DFT results

AlGaS2Se [Cm], (010) face, 5.6 Å film
functional: DFT (PBEsol)
remark: doubtful: the cells may differ in a second way, such as a distortion that only some of them made, so their differences needn't come from the stated change
ionization energy: 6.2 eV

GaCl [C2/m], nanosheet, 2 layers
functional: DFT-LDA
ionization energy: 4.9 eV

Sn5S8Se2 [C2/m], sheet, 2 layers
functional: r2SCAN+D3(BJ)-ATM
ionization energy: 6.5 eV

ScLiI4 [C2/m], nanosheet, 1 layer
functional: sX-LDA
ionization energy: 6.8 eV